formula, space group, method, result
GaAlN2, P3m1, PET-OMAD-S (machine-learned potential), average κL at room temperature 159.1 W m-1 K-1; lattice thermal conductivity perpendicular to the c axis at room temperature 182.7 W m-1 K-1; c-axis κ_lat at room temperature 111.7 W m-1 K-1; isotropic average of the lattice thermal conductivity tensor at room temperature in the absence of isotopic disorder 171.3 W m-1 K-1
rhombohedral BaAu₂In, "R3̄m, No. 166", HSE, theoretical band gap Eg 0.00 eV